| formula | space group | system | experiment | functional | remark | surface formation energy [J/m2] |
|---|---|---|---|---|---|---|
| W2IrRh (1 0 0) | No. 139 | 9.7 Å film | - | rMS-RPBEl | doubtful: it includes the strain energy of another functional's geometry | 3.54 |
| HgCd2 (0 0 1) | No. 139 | 13.0 Å film | - | PBEsol | - | 0.86 |
| Ag2Cu3Al8 | Cmmm | (110) surface, 6.8 Å film | - | r2SCAN | - | 1.15 |
| NiHfAs2 (0 0 1) | No. 62 | 19.4 Å film | - | HSE06 | doubtful: it includes the strain energy of another functional's geometry | 1.29 |
| ScNiSn | F-43m | (110) surface, 6.5 Å film | - | LDA | - | 1.76 |
| ScZr4In (0 1 0) | No. 65 | 21.2 Å film | - | optB86b-vdW | doubtful: it includes the strain energy of another functional's geometry | 2.06 |
| LaAuO (11-20) | No. 166 | 8.1 Å film | - | PBEsol | - | 0.73 |
| Cr3N (11-20) | No. 182 | 11.5 Å film | - | mBEEF | doubtful: it includes the strain energy of another functional's geometry | 2.49 |
| InGaAs2 (11-20) | No. 166 | 7.7 Å film | - | HSE06 | doubtful: it includes the strain energy of another functional's geometry | 0.32 |
| ZrIn2 (0 0 1) | No. 141 | 6.8 Å film | - | LDA | doubtful: it includes the strain energy of another functional's geometry | 1.33 |
| Ir3Sn4 (10-11) | No. 166 | 10.7 Å film | - | PBEsol | - | 1.15 |
| Ba9Ga4 (0 0 1) | No. 87 | 8.4 Å film | - | optB88-vdW | doubtful: it includes the strain energy of another functional's geometry | 0.46 |
| Pb2SO4F2 (0 0 1) | No. 15 | 8.2 Å film | - | HSE06 | - | 0.22 |
| PdAl3 (1 0 0) | No. 62 | 13.4 Å film | - | HSE06 | doubtful: it includes the strain energy of another functional's geometry | 1.52 |
| Y2BiTe (11-20) | No. 166 | 4.4 Å film | - | PBEsol | - | 0.83 |
| AlSb (1 1 0) | No. 136 | 13.3 Å film | - | HISS+SOC | doubtful: it includes the strain energy of another functional's geometry | 0.69 |
| Ti3In3Al2 (10-10) | No. 189 | 6.4 Å film | - | HSE06 | doubtful: it includes the strain energy of another functional's geometry | 1.44 |
| AuCuIn (1 1 0) | No. 107 | 9.6 Å film | - | optB88-vdW | - | 0.75 |
| KCd2Zn2As3 (11-20) | No. 166 | 10.5 Å film | - | r2SCAN | - | 0.49 |
| GdRu2B2 (0 1 0) | No. 70 | 4.4 Å film | - | HSE06 | doubtful: it includes the strain energy of another functional's geometry | 2.06 |
| BeCd4SSe4 | R3m | (11-20) surface, 6.2 Å film | - | r2SCAN | - | 0.34 |
| HfPtSi (0 1 0) | No. 11 | 7.8 Å film | - | r2SCAN | - | 2.39 |
| CdO (11-20) | No. 194 | 9.6 Å film | CdO (Fm-3m): mean surface energy 0.5 J/m² (rough surface enthalpy from heat of dissolution of powder, heat of solution calorimetry) | r²SCAN+D4+SOC | doubtful: it includes the strain energy of another functional's geometry | 1.08 |
| Ni3In4 | C2/m | (110) surface, 3.9 Å film | - | HSE06 | doubtful: it includes the strain energy of another functional's geometry | 1.11 |
| Nb2MoZn (1 1 0) | No. 123 | 6.9 Å film | - | HSE06 | doubtful: it includes the strain energy of another functional's geometry | 2.45 |
| Rb2Cd2OSe2 (0 1 0) | No. 12 | 4.3 Å film | - | r²SCAN+D4 | doubtful: it includes the strain energy of another functional's geometry | 0.43 |
| KTaO3 | C2/c | (110) surface, 7.8 Å film | - | HISS | doubtful: it includes the strain energy of another functional's geometry | 0.48 |
| PdAs2O6 (11-20) | No. 162 | 4.9 Å film | - | MACE-MPA-0 (machine-learned potential) | - | 0.44 |
| SrRuSi2 (1 0 0) | No. 11 | 9.0 Å film | - | r²SCAN+rVV10 | - | 1.25 |
| Y2PdAg (1 1 0) | No. 123 | 5.0 Å film | - | HSE06 | doubtful: it includes the strain energy of another functional's geometry | 0.97 |
| W3RuIr2 (1 1 0) | No. 123 | 7.8 Å film | - | PBEsol | - | 3.74 |
| GeSiC | Cm | (010) surface, 5.0 Å film | - | r2SCAN | - | 1.37 |